DFT results

We ran hybrid DFT (HSE06) on MgSc<sub>2</sub>Ru [P4/mmm] (using the MgSc<sub>2</sub>Zr cell parameters) and found that its lowest q = 0 optical phonon frequency ν<sub>opt</sub> (minus sign if imaginary) is 95.45 1/cm.